Computed values

Compound, Space group, System, Theory, Remark, Result
Ga4PAsSb2, I-4, "N substituting for P, 1 in 4", DFT-PBEsol, -, substitution energy 1.00 eV
TiPdIn, "P6_3/mmc, no. 194", "(10-10) facet, 4.0 Å thin film", DFT-HSE06, doubtful: it includes the strain energy of another functional's geometry, surface energy 1.62 J/m2
La2Rh3Zn, R-3m, "neutral Rh vacancy, 24-atom cell", DFT-PBEsol, -, density of states within about 0.4 eV of the Fermi level 0.514 states/eV per atom
magnesium metasilicate ilmenite, -, "substitutional iridium on the magnesium site (IrMg), on 1 of 14 sublattice sites", BLYP, "doubtful: differences from other cells or methods may come from unequal k-meshes, smearings or other settings", largest spin moment on one atom 0.703 μB
Au5Ag2Cu, "C2/m, no. 12", -, DFT-r2SCAN, -, lattice constant a 5.720 Å; lattice constant b 5.720 Å; lattice constant c 8.669 Å
PtAgCu6, "P4/mmm, no. 123", "neutral platinum on the silver site (PtAg), periodic cell with 32 atoms", DFT-r2SCAN, -, density of states within about 0.4 eV of the Fermi level 0.287 states/eV per atom
K2Na2HgAs2, "R-3m, no. 166", -, HSE03, -, calculated smallest direct gap 1.136 eV; hole mass (harmonic mean over directions) 1.090 m_e
Pb3Cd4S5Se2, P1, -, DFT-PBEsol, -, lattice constant a 4.000 Å; lattice constant b 6.954 Å; lattice constant c 12.06 Å
AgZn4, C2/m, "(001) surface, 16.5 Å film", vdW-DF3-opt2, doubtful: it includes the strain energy of another functional's geometry, surface energy 0.92 J/m2
Tl2CO3, C2/m, "neutral Tl vacancy (4-fold site), 36-atom cell", DFT-HSE06, -, calculated widest gap near the Fermi level 3.285 eV; calculated gap between filled and empty levels 0.603 eV; net spin moment of the cell 1 μB; largest spin moment on one atom 0.261 μB
WPt9In2, "P4/mmm, no. 123", "neutral indium vacancy (VIn), 24-site supercell, all Δμ = 0 relative to the elemental phases", r2SCAN+SOC, doubtful: it includes the strain energy of another functional's geometry, formation energy 2.57 eV
ZnHfO3, "Pnma, no. 62", -, DFT-r2SCAN, -, lattice constant a 5.393 Å; lattice constant b 7.836 Å; lattice constant c 5.308 Å; density 8.643 g/cm³; mean distance to the nearest neighbour 2.021 Å; mean distance from Hf to its 6 nearest neighbours 2.079 Å